- TaNbP2 [Pc], (010) surface, 4.7 Å film: DFT (PBE) (remark: doubtful: it includes the strain energy of another functional's geometry) surface energy 2.03 J/m²
- LaTaN2O [Fmmm], (110) surface, 5.6 Å film: DFT (PBEsol) surface energy 1.22 J/m²